DFT results

Si₃H₈ on Co/Si-terminated CoSi(100) with 4.3 preadsorbed PF₃ per nm², slab area 1.17 × 10⁻¹⁴ cm² per cell by r2SCAN+rVV10//rev-vdW-DF2 (remark: the same calculation in rev-vdW-DF2 missed its lab check on clean surfaces; an adsorbate has partly split; an adsorbed state may be short-lived; it may split as it lands; the slab's lower magnetic state isn't used) -> change in adsorption energy from the clean surface (positive if weaker) 2.63 eV
hafnium silicate [I4₁/amd], lanthanum-vacancy pair (La_Hf–Va_O), charge +2, spin 1/2, about C1 symmetry, nucleus: Si with 4 O at 1.61 to 1.65 Å, 2.88 Å from the atom with the most spin by r2SCAN on HSE06 geometries (remark: the defect's images may have set the spin's place; the isotropic part lacks core polarization) -> isotropic ²⁹Si hyperfine coupling a 12.4 MHz, axial ²⁹Si hyperfine coupling b (A∥ = a + 2b) -0.48 MHz
Si–Ge bond cleavage in Si(OH)₃-Ge(GeH₃)₃ (a cluster model of SiGe) by F⁻ in aqueous solution, 1 M etchant, 3 more waters treated explicitly, associative channel by r2SCAN-D4/SMD//B3LYP-D4 (remark: this method missed its lab check) -> Gibbs energy of the product complex relative to the separated reactants (25 °C) -62.0 kJ/mol
beta-silicon nitride, rhenium-for-silicon substitution, charge 0, spin 1/2, about Cs symmetry, nucleus: Si with 4 N at 1.69 to 1.74 Å, 3.03 Å from the atom with the most spin, mean of 2 alike by HSE06 (remark: the isotropic part lacks core polarization) -> isotropic ²⁹Si hyperfine coupling a 3.90 MHz, axial ²⁹Si hyperfine coupling b (A∥ = a + 2b) -0.66 MHz
hydroxylated α-cristobalite SiO₂(101) (single silanols, 4.9 OH/nm²), Sb atom (in C8H23OSb2Si2; bonded to O and Sb, and to O of the surface) of the adsorbed product of the step O-Sb(OEt)2* + Sb(SiMe3)3 → O-Sb(OEt)(Sb(SiMe3)2)* + SiMe3(OEt) (earlier: Sb(OEt)3 binds at O-H and loses OEt as EtOH), coverage = 0.61/nm2 by r2SCAN+rVV10 (remark: the product may have lower forms) -> bond length Sb-O 1.99 Å, bond length Sb-Sb 2.82 Å, bond length Sb-O (to the surface) 1.96 Å, height above the adsorbate-free surface's top heavy atom 1.5 Å
the gas-phase dissociation Ti(NHMe)(NMe2)3⁻ → Ti(NHMe)(NMe2)2 + NMe2⁻ by ωB97M-V//ωB97X-D3(BJ) (remark: not checked against measurements) -> dissociation energy at 0 K 3.23 eV
diamond cubic silicon, gold-iron pair (Au_Si–Feᵢ), charge 0, spin 3/2, about Cs symmetry, nucleus: Si with 3 Si at 2.34 to 2.39 Å, 1 Au at 2.47 Å and 1 Fe at 2.57 Å, 2.57 Å from the atom with the most spin, mean of 2 alike by PBEsol on HSE06 geometries (remark: another electronic state than HSE06's; not a gapped ground state in this method; the isotropic part lacks core polarization) -> isotropic ²⁹Si hyperfine coupling a 5.45 MHz, axial ²⁹Si hyperfine coupling b (A∥ = a + 2b) 2.25 MHz
amorphous In-Zn-O with In:Zn = 5:1, O atom (bonded to 3 In; 2.66 Å from the defect) at interstitial H (charge +1; as a hydroxyl; nearest metals Zn at 2.5 Å, In at 2.6 Å, In at 2.6 Å, In at 3.0 Å and Zn at 3.2 Å) by r2SCAN (remark: such values missed their lab check; a learned potential made the glass) -> quadrupole coupling C_Q of ¹⁷O 5.14 MHz, field-gradient asymmetry η 0.70
substitutionally Si-doped InAlP₂ (P-4m2, 6.25% of P sites, 1.4×10²¹ cm⁻³), non-SOC calculation, ordered alloy host at its undoped r2SCAN lattice constants, periodic neutral impurity array by r2SCAN (remark: the same calculation in HSE06 missed its lab check) -> calculated change in the band gap on doping (between the host-like band edges) -0.228 eV
reaction Hf(MeCp)2(NH2)* → Hf(MeCp)2* + NH2* on Hf/N-terminated HfN(100) by rev-vdW-DF2 (remark: this method missed its lab check) -> activation barrier from the adsorbed reactant 1.02 eV
amorphous mixed oxide of indium, gallium and zinc in the atomic proportions 1:3:6, Ga atom (neighbours O at 1.87, 1.89, 1.93, 1.99 and 2.01 Å; nearest metal Zn at 2.80 Å; 3.84 Å from the defect) at an O vacancy holding one H (charge 0; as H on metal; the missing O was bonded to 2 Ga and 1 Zn; nearest metals Ga at 1.7 Å, Zn at 2.0 Å, Ga at 2.3 Å, Zn at 3.2 Å and Ga at 3.3 Å) by LAK on r2SCAN geometries (remark: not checked against measurements; a learned potential made the glass; the isotropic part lacks core polarization; this form is never the stable one in HSE06) -> isotropic ⁶⁹Ga hyperfine coupling 67.3 MHz, principal ⁶⁹Ga hyperfine value (smallest in size) 63.6 MHz, principal ⁶⁹Ga hyperfine value (middle in size) 63.9 MHz, principal ⁶⁹Ga hyperfine value (largest in size) 74.3 MHz
the aqueous oxidation of the Si-Ge bond of SiF3-Ge(GeH3)3 (a cluster model of SiGe) by peracetic acid, 3 further explicit waters, etchant at 1 mol/L, multistep oxidation by ωB97M-V/C-PCM//B3LYP-D4 (remark: this method missed its lab check; the change with temperature is unreliable; ωB97M-V's barriers for Ge and SiGe are far above those from measured etch rates) -> log10 of the Eyring rate per bond in s⁻¹ (80 °C, 1 mol/L of etchant) 0.6